La<sub>12</sub>NbSb<sub>3</sub>O<sub>28</sub> (space group #12)
functional: r2SCANh
calculated band gap: 4.77 eV